Calculated properties

Ba$_{2}$CuO$_{4}$ [I4/mmm]; optPBE-vdW (remark: doubtful: the average over energy may be far from the value at the Fermi level itself, and can even change the other way); density of states within about 0.4 eV of the Fermi energy: 0.659 states/eV per atom
(10$\bar{1}$0) MgLa$_{3}$Al$_{2}$ surface [P$\bar{3}$m1], 9.3 Å film; SOGGA (remark: doubtful: it includes the strain energy of another functional's geometry); surface formation energy: 1.1 J/m²
ScCoSn$_{4}$ [Fmmm], point defect Zn$_{\mathrm{Co}}$, 1 in 4; HSE12s; density of states within about 0.4 eV of the Fermi energy: 0.453 states/eV per atom
MnFe$_{2}$PtNi$_{2}$ [Pm], point defect Li$_{\mathrm{Ni}}$ (next to 6 Fe, 2 Mn, 3 Ni and 1 Pt), 25% Li; GGA-PBEsol; density of states within about 0.4 eV of the Fermi energy: 0.939 states/eV per atom; spin polarization near the Fermi level: -19.58 %; largest single-site spin moment (m$_{max}$): 3.237 μ_B
In$_{5}$Al [Cmmm], neutral point defect H$_{\mathrm{i}}$, 36-atom cell, In-rich; rev-vdW-DF2 (remark: doubtful: it includes the strain energy of another functional's geometry); defect formation energy: 0.7 eV
Ba$_{4}$Ca$_{8}$Al$_{3}$Pb [Cm]; PET-OMat-S (machine-learned potential); transverse sound velocity v$_{t}$ of the polycrystalline aggregate: 1.936 km/s; elastic-constant Debye temperature T$_{D}$: 187.5 K
Co$_{3}$Pd, (0001) surface slab, about 8 Å thick; HSE06 (remark: doubtful); work function Φ: 4.3 eV
(010) Sc$_{2}$HfPd$_{3}$Ge$_{3}$ surface [Amm2], 11.6 Å film; vdW-DF3-opt2; density of states within about 0.2 eV of the Fermi energy: 0.537 states/eV per atom
MnPd$_{7}$ [Fm$\bar{3}$m], neutral point defect v$_{\mathrm{Mn}}$, 32-atom cell, Pd-rich; HSE06 (remark: not the ground state; doubtful: it includes the strain energy of another functional's geometry); defect formation energy: 0.3 eV
Cd$_{3}$HgS$_{3}$Te [Pmm2], point defect Cl$_{\mathrm{S}}$ (site 2 of 3), 8.33% Cl; GGA-PBEsol; calculated HOMO-LUMO gap: 0.000 eV
Ti6CoGa2 [P-62m], neutral Ti vacancy (14-fold site), 27-atom cell, from the pure elements; GGA-PBEsol; defect formation energy: 2.9 eV
(110) Mn$_{2}$CoAl surface [P4mm], 6.0 Å film; HSE06; calculated band gap E$_{g}$: 0.0 eV
TaMo7 [R-3m], (10-10) surface, 6.4 Å film; r²SCAN+D3(BJ); work function Φ: 4.0 eV
CdKP2Rb3 [R3m]; r²SCAN+D3(BJ) (remark: doubtful: it includes the strain energy of another functional's geometry); mixing energy relative to Rb$_{4}$CdP$_{2}$ and K$_{4}$CdP$_{2}$ in the R$\bar{3}$m structure: 6.506 meV/atom
SrCuAs [P6$_{3}$/mmc], point defect Pb$_{\mathrm{Cu}}$, 1 in 8; PET-OMAD-S+D3(BJ) (machine-learned potential); substitution energy E$_{sub}$: 1.6 eV
KNbO$_{3}$ [P4mm], point defect Ni$_{\mathrm{Nb}}$, 16.7% Ni; r²SCAN; lattice parameter a: 3.961 angstrom; c-axis length: 3.951 angstrom; average distance from the dopant site to its 6 nearest neighbors: 1.932 angstrom; change in average atomic volume: -4.477 %